Formula  System  Method  Remark  Ionization energy of occupied level 18, counted from the highest, degenerate levels grouped [eV]  Ionization energy of occupied level 19, counted from the highest, degenerate levels grouped [eV]  Ionization energy of occupied level 20, counted from the highest, degenerate levels grouped [eV]  Ionization energy of occupied level 21, counted from the highest, degenerate levels grouped [eV]  Ionization energy of occupied level 22, counted from the highest, degenerate levels grouped [eV]  Ionization energy of occupied level 23, counted from the highest, degenerate levels grouped [eV]
gaseous Si(OMe)3(OAc)  name: (acetato)trimethoxysilane  G0W0@ωB97X-D3(BJ)//ωB97X-D3(BJ)  not checked against measurements  20.1  22.5  23.0  24.4  31.1  32.0